Crystal	Space group	Theory	ΔE to next VB (same spin) [eV]
cubic Cr4SiSe8	F-43m, No. 216	r²SCAN	0.00
Li4RhSnO6	C2	r²SCAN	0.16
monoclinic NiCr(PO4)2	P2_1/m, No. 11	r2SCAN+U	0.07
monoclinic rubidium lead neptunium sulfide Rb2PbNpS4	P2/m, No. 10	r2SCAN+rVV10	0.20